Compound  System  Theory  Remark  Result
gas-phase dissociation MoPhCl5 → MoPhCl4 + Cl  -  ωB97M-V//ωB97X-D3(BJ)  not checked against measurements  bond dissociation energy (BDE) at 0 K 0.94 eV
polar o-HfO2 with 3.12% of the cations replaced by Ba and 1.56% of the O sites left vacant as compensation  (001)-oriented film at -2% biaxial strain, single Hf31BaO63 special quasirandom structure  DFT-r2SCAN  not checked against measurements  unit-cell dimension a 5.164 Å; b-axis lattice parameter 4.932 Å; unit-cell edge c 5.153 Å
a free-standing (110) film of 12 cation layers cut from polar orthorhombic (Pca21) Hf0.5Zr0.5O2  polar axis c, Hf and Zr in alternate planes, bare  r²SCAN+rVV10  not checked against measurements  bond length averaged over cation layer 1 as counted from each of the two surfaces 2.069 Å; bond length averaged over cation layer 2 as counted from each of the two surfaces 2.132 Å; bond length averaged over cation layer 3 as counted from each of the two surfaces 2.135 Å; bond length averaged over cation layer 4 as counted from each of the two surfaces 2.140 Å; bond length averaged over cation layer 5 as counted from each of the two surfaces 2.139 Å; bond length averaged over cation layer 6 as counted from each of the two surfaces 2.139 Å
BPSG with an atomic ratio B:P:Si = 3:2:14 (modeled as Si28B6P4O75)  one HF molecule, single-cell bottleneck, center-to-nearest-atom distance 2.22 Å in the pristine glass, closest approach 2.35 Å between H and O  r²SCAN+rVV10  not checked against measurements; the glass is a bond-switching model; for the intact gas, which may also react with the glass  activation energy for permeation, from the gas phase to the top of the easiest path through the glass -0.17 eV; bottleneck energy of the easiest diffusion path through the glass, relative to the most stable site 0.54 eV; ZPE correction to the activation energy of permeation 0.04 eV
CuAu-type InGaAs2  gallium-site hafnium (HfGa), In and Ga in alternate (001) planes (the real alloy is mostly random), charge +1, atom: Ga with 4 As at 2.46 to 2.50 Å, 4.2 Å from the defect  HSE06 ΔSCF on r²SCAN geometries  such values missed their lab check, which had only other elements; one k-point can split like atoms by about 0.3 eV  Ga 2p binding energy shift with respect to the pristine bulk 0.25 eV
the gas-phase reaction Pt(MeCp)Me3 + H2 → PtHMe3 + MeCpH  -  r²SCAN-D4//PBE0-D3(BJ)  not checked against measurements; the saddle lies below the separated products; oxidative addition wasn't searched  ΔH‡ (298 K), one step, relative to separated reactants 133.6 kJ mol⁻¹
PH3 on Mo/N-terminated β-Mo2N(001)  -  RPBE//rev-vdW-DF2  the same calculation in rev-vdW-DF2 missed its lab check on binding energies  Gibbs adsorption energy within the harmonic approximation at 200 °C and 10 Pa 0.44 eV; Gibbs adsorption energy within the harmonic approximation at 300 °C and 10 Pa 0.66 eV; Gibbs adsorption energy within the harmonic approximation at 400 °C and 10 Pa 0.87 eV
Si–N bond cleavage by aqueous OH⁻ in the silicon nitride cluster model Si(NH2)2F-NHSiH3  1 further explicit water, etchant at 1 mol/L, associative path  PBE0-D3(BJ)/SMD//B3LYP-D4  this method missed its lab check; in ωB97M-V/SMD it lies below a neighboring minimum, so is no barrier from that side; with so few waters the separated reactants lie too high, so the etchant seems too reactive  free energy of the hydrogen-transfer transition state TS2 with respect to the isolated reactants at 25 °C 14.6 kJ mol⁻¹; Gibbs energy of the third activated complex (breaking of the Si-N bond and transfer of H) minus that of the separated reactants at 25 °C 18.0 kJ mol⁻¹